First-principles data

WSiAs [P4/nmm], lattice parameters set to NbSiAs values by r2SCAN meta-GGA → mean distance to the nearest neighbour 2.591 Å, mean distance from the W site to its 9 nearest neighbours 2.689 Å
BiAgSe2 [R-3m], lattice parameters set to AgBiS2 values by DFT (PBEsol) → mean distance to the nearest neighbour 2.729 Å, mean distance from the Se site to its 6 nearest neighbours 2.773 Å
ordered ZnS0.5Te0.5 [P3m1], (0001) biaxial strain, ε_∥ = +3%, ε_⊥ = 0 by DFT (PBEsol) → mean distance to the nearest neighbour 2.440 Å, shortest distance from Te to its first shell of neighbours 2.606 Å, longest distance from Te to its first shell of neighbours 2.658 Å
bcc Na, strained +4.5% in shear between [110] and [001] by DFT (PBEsol) (remark: doubtful) → mean distance to the nearest neighbour 3.537 Å, shortest distance from Na to its first shell of neighbours 3.537 Å, longest distance from Na to its first shell of neighbours 3.690 Å
yuanjiangite (SnAu), (11-20) biaxial strain, ε_∥ = +3%, ε_⊥ = 0 by DFT (PBEsol) → mean distance to the nearest neighbour 2.883 Å, shortest distance from Au to its first shell of neighbours 2.853 Å, longest distance from Au to its first shell of neighbours 2.919 Å
AlIn2Sb3 [I-4m2], lattice parameters set to Ga2AlSb3 values by DFT (PBEsol) → mean distance to the nearest neighbour 2.636 Å, mean distance from the In site to its 4 nearest neighbours 2.696 Å
LiI [Fm-3m], (001) biaxial strain, ε_∥ = +1.5%, ε_⊥ = 0 by DFT (PBEsol) → mean distance to the nearest neighbour 2.951 Å, shortest distance from I to its first shell of neighbours 2.951 Å, longest distance from I to its first shell of neighbours 2.995 Å
Au2Lu [I4/mmm], lattice parameters set to ScAu2 values by DFT (PBEsol) → mean distance to the nearest neighbour 2.870 Å, mean distance from the Lu site to its 10 nearest neighbours 2.877 Å
TaTiC [P3m1], lattice parameters set to TiWC values by r2SCAN meta-GGA → mean distance to the nearest neighbour 2.113 Å, mean distance from the Ta site to its 3 nearest neighbours 2.148 Å
2H-SnS2 [P-3m1], -3% biaxial strain in the (0001) plane, other dimensions held by PBE+D3(BJ) → mean distance to the nearest neighbour 2.551 Å, shortest distance from S to its first shell of neighbours 2.551 Å, longest distance from S to its first shell of neighbours 2.551 Å
NaSbTe2 [R-3m], lattice parameters set to AgSbTe2 values by DFT (PBEsol) → mean distance to the nearest neighbour 2.997 Å, mean distance from the Na site to its 6 nearest neighbours 3.003 Å
rutile ZnF2 by DFT (PBEsol) (remark: doubtful) → mean distance to the nearest neighbour 2.028 Å
Al3Ti [P4/mmm], lattice parameters set to CoAl3 values by DFT (PBEsol) → mean distance to the nearest neighbour 2.676 Å, mean distance from the Ti site to its 12 nearest neighbours 2.694 Å
NbRuGa2 [I-4m2], on the lattice of NbRuAl2 by DFT (PBEsol) → mean distance to the nearest neighbour 2.754 Å, mean distance from the Ga site to its 12 nearest neighbours 2.766 Å
B1 SrO, (001) biaxial strain, ε_∥ = +2.25%, ε_⊥ = 0 by DFT (PBEsol) → mean distance to the nearest neighbour 2.561 Å, shortest distance from O to its first shell of neighbours 2.561 Å, longest distance from O to its first shell of neighbours 2.619 Å
GaBNAs [P-6m2], +1% biaxial strain in the (0001) plane, other dimensions held by PBE+D3(BJ) → mean distance to the nearest neighbour 1.921 Å, shortest distance from N to its first shell of neighbours 1.921 Å, longest distance from N to its first shell of neighbours 1.921 Å
Ti2AlN [P63/mmc], +1% biaxial strain in the (0001) plane, other dimensions held by DFT (PBEsol) → mean distance to the nearest neighbour 2.262 Å, shortest distance from Ti to its first shell of neighbours 2.073 Å, longest distance from Ti to its first shell of neighbours 2.073 Å
CoZrSb [F-43m], lattice parameters set to TiCoSb values by DFT (PBEsol) → mean distance to the nearest neighbour 2.519 Å, mean distance from the Zr site to its 4 nearest neighbours 2.519 Å
Hf2Si [I4/mcm], lattice parameters set to Ta2Si values by DFT (PBEsol) → mean distance to the nearest neighbour 2.599 Å, mean distance from the Hf site to its 15 nearest neighbours 3.002 Å
C16 Zr2Ni [I4/mcm], on the lattice of Zr2Si by DFT (PBEsol) → mean distance to the nearest neighbour 2.731 Å, mean distance from the Ni site to its 10 nearest neighbours 2.751 Å
AlB2N2P [P3m1], (0001) biaxial strain, ε_∥ = +1.5%, ε_⊥ = 0 by r2SCAN meta-GGA → mean distance to the nearest neighbour 1.662 Å, shortest distance from N to its first shell of neighbours 1.521 Å, longest distance from N to its first shell of neighbours 1.575 Å
rock-salt CsF [Fm-3m], -3% biaxial strain in the (001) plane, other dimensions held by r2SCAN meta-GGA → mean distance to the nearest neighbour 2.917 Å, shortest distance from F to its first shell of neighbours 2.917 Å, longest distance from F to its first shell of neighbours 3.007 Å
Al3PAs2 [I-4m2], lattice parameters set to Al3PSb2 values by DFT (PBEsol) → mean distance to the nearest neighbour 2.559 Å, mean distance from the As site to its 4 nearest neighbours 2.588 Å
ordered AlAs0.5Sb0.5 [P-4m2], (001) biaxial strain, ε_∥ = +2%, ε_⊥ = 0 by DFT (PBEsol) → mean distance to the nearest neighbour 2.567 Å, shortest distance from Al to its first shell of neighbours 2.536 Å, longest distance from Al to its first shell of neighbours 2.660 Å